DFT results

compound, system, method, remark, result
CH3F(a) → CH3(a) + F(a) on CoSi(100)-Co/Si, -, harmonic transition-state theory on RPBE//rev-vdW-DF2, -, "log10 k_fwd (s⁻¹) at 200 °C 0.9; log10 k_fwd (s⁻¹) at 300 °C 2.7; log10 k_fwd (s⁻¹) at 400 °C 4.0; log10 of the site-normalized backward rate constant in s⁻¹ at unit coverages, 300 °C -10.6; log10 of the reactive uptake coefficient per gas-surface collision at T = 300 °C -13.0"
*CH3C(CH3)NC(CH3)(O)O → *CH3C(CH3)NC(CH3)O + *O over Cu(111), -, harmonic transition-state theory on rev-vdW-DF2, this method missed its lab check on barriers, "log10 k_fwd (s⁻¹) at 200 °C 10.2; log10 k_fwd (s⁻¹) at 300 °C 10.8; log10 k_fwd (s⁻¹) at 400 °C 11.1; log10 of the site-normalized backward rate constant in s⁻¹ at unit coverages, 300 °C 10.5"
cyclo[C(CC)CHCHCHCHCH]* + * → cyclo[C(CC)CCHCHCHCH]* + H* over Mo(111), -, harmonic transition-state theory on r2SCAN+rVV10//rev-vdW-DF2, the same calculation in rev-vdW-DF2 missed its lab check on barriers, log10 k_fwd (s⁻¹) at 200 °C 7.8; log10 k_fwd (s⁻¹) at 300 °C 8.8; log10 k_fwd (s⁻¹) at 400 °C 9.5
reaction Rh(MeCp)(chd)* + O* → Rh(cyclo[CH2CHCHCHCHCH])(MeCp)* + OH* on Rh(111), "chd: 1,3-cyclohexadiene", harmonic transition-state theory on RPBE//rev-vdW-DF2, -, "log10 of the forward rate constant in site⁻¹ s⁻¹ at 200 °C and unit coverages 0.7; log10 of the forward rate constant in site⁻¹ s⁻¹ at 300 °C and unit coverages 2.8; log10 of the forward rate constant in site⁻¹ s⁻¹ at 400 °C and unit coverages 4.2; log10 of the site-normalized backward rate constant in s⁻¹ at unit coverages, 300 °C -1.7"
*CH2NCH → *CHNCH + *H over Ir(111), -, harmonic transition-state theory on rev-vdW-DF2, this method missed its lab check on barriers, "log10 k_fwd (s⁻¹) at 200 °C 5.8; log10 k_fwd (s⁻¹) at 300 °C 7.1; log10 k_fwd (s⁻¹) at 400 °C 8.0; log10 of the site-normalized backward rate constant in s⁻¹ at unit coverages, 300 °C 8.2"
Langmuir–Hinshelwood step O* + NH3* → NH2* + OH* over silicon-terminated C49-TiSi2(021) (a < c < b cell), -, harmonic transition-state theory on RPBE//rev-vdW-DF2, -, "log10 of the forward rate constant in site⁻¹ s⁻¹ at 200 °C and unit coverages 10.9; log10 of the forward rate constant in site⁻¹ s⁻¹ at 300 °C and unit coverages 11.2; log10 of the forward rate constant in site⁻¹ s⁻¹ at 400 °C and unit coverages 11.4; log10 of the site-normalized backward rate constant in s⁻¹ at unit coverages, 300 °C 5.9"
CH3NH2* → CH3NH* + H* on the Si-terminated NbSi2(10-12) surface, -, harmonic transition-state theory on RPBE//rev-vdW-DF2, the surface itself rearranges, log10 k_fwd (s⁻¹) at 200 °C 4.9; log10 k_fwd (s⁻¹) at 300 °C 6.4; log10 k_fwd (s⁻¹) at 400 °C 7.4
*CH3NH → *CH3N + *H over Ru(10-15), -, harmonic transition-state theory on rev-vdW-DF2, this method missed its lab check on barriers, "log10 k_fwd (s⁻¹) at 200 °C 5.4; log10 k_fwd (s⁻¹) at 300 °C 6.8; log10 k_fwd (s⁻¹) at 400 °C 7.8; log10 of the site-normalized backward rate constant in s⁻¹ at unit coverages, 300 °C 3.5"
reaction cyclo[C(CH2CH3)(SiCl3)CHCHCHCH]* → cyclo[C(CH2CH3)(SiCl2)CHCHCHCH]* + Cl* on Si-terminated NiSi2(111), -, harmonic transition-state theory on optB88-vdW//rev-vdW-DF2, the same calculation in rev-vdW-DF2 missed its lab check on barriers, "log10 k_fwd (s⁻¹) at 200 °C 0.3; log10 k_fwd (s⁻¹) at 300 °C 2.6; log10 k_fwd (s⁻¹) at 400 °C 4.2; log10 of the site-normalized backward rate constant in s⁻¹ at unit coverages, 300 °C -4.8; log10 of the reactive uptake coefficient per gas-surface collision at T = 300 °C -7.7"
W(OH)Cl4(ads) → WCl4(ads) + OH(ads) on Si-terminated t-WSi2(112), -, harmonic transition-state theory on optB88-vdW//rev-vdW-DF2, the same calculation in rev-vdW-DF2 missed its lab check on barriers; the surface itself rearranges; a reactant or product has no intact minimum, log10 k_fwd (s⁻¹) at 200 °C 9.9; log10 k_fwd (s⁻¹) at 300 °C 10.5; log10 k_fwd (s⁻¹) at 400 °C 11.0
CH2CCHCC(a) → CHCCHCC(a) + H(a) on NiAl(110)-Al/Ni, -, harmonic transition-state theory on rev-vdW-DF2, this method missed its lab check on barriers, "log10 k_fwd (s⁻¹) at 200 °C 2.7; log10 k_fwd (s⁻¹) at 300 °C 4.6; log10 k_fwd (s⁻¹) at 400 °C 5.9; log10 of the site-normalized backward rate constant in s⁻¹ at unit coverages, 300 °C 8.6"
CH3CCHC(a) → CH2CCHC(a) + H(a) on IrAl(110)-Al/Ir, -, harmonic transition-state theory on r2SCAN+rVV10//rev-vdW-DF2, the same calculation in rev-vdW-DF2 missed its lab check on barriers, "log10 k_fwd (s⁻¹) at 200 °C 6.2; log10 k_fwd (s⁻¹) at 300 °C 7.1; log10 k_fwd (s⁻¹) at 400 °C 7.8; log10 of the site-normalized backward rate constant in s⁻¹ at unit coverages, 300 °C 5.5"